Calculations on CsHg2InSe4 (I222, no. 23) with r²SCAN yield an atomic volume of 34.8 A^3/atom.
Calculations on BaSr2Ca2Mg (I-4m2, no. 119) with HSE06 yield an atomic volume of 47.7 A^3/atom.
Calculations on Rb2YScS4 (P2/m) with r²SCAN yield a hole effective mass (harmonic mean over directions) of 0.564 m0.
With HSE06, we obtain for Fe3PtPd2 (Cmmm, no. 65) (remark: doubtful: it relaxed to a cell whose proportions differ from the given one's by over 8%) an E_f of -0.44 eV atom⁻¹.
With PBEsol, we obtain for MnGaSi (I4/mmm, no. 139) an E_f of -0.32 eV atom⁻¹.
With PBEsol+SOC, we obtain for OsHCl6 (C2/m, no. 12) (at a pressure of 2 GPa) a highest spin magnetic moment among all atomic sites of 1.342 μ_B and a largest absolute orbital contribution to an atom's magnetic moment of 0.059 μ_B.
With mBJ, we obtain for LiSr2AgO4 (P4/mmm, no. 123) (remark: doubtful) an electron band mass of 1.28 m0.
Calculations on CaInGeH (P3m1, no. 156) with HSE06 yield a softest optical mode frequency at q = 0 (negative if unstable) of 120.4 1/cm.
With MACE-MPA-0 (machine-learned potential), we obtain for Ba2ScTaO6 (C2/m, no. 12) an atomic volume of 14.4 A^3/atom.
Calculations on SrPbTeO6 (P312, no. 149) with r²SCAN yield an atomic volume of 15.3 A^3/atom.
Calculations on IrCo2GeSi2 (P4mm) with PBEsol (remark: without LO-TO splitting) yield a maximum zone-center phonon frequency (no LO-TO splitting) of 392 1/cm.
With r²SCAN, we obtain for TaMoIr2 (I-4m2, no. 119) (cell parameters taken from TaFeIr2) a density of electronic states g(E) within roughly 0.2 eV on either side of the Fermi level of 0.767 states/eV per atom and a ⟨v_F⟩ of 4.290 10⁵ m/s.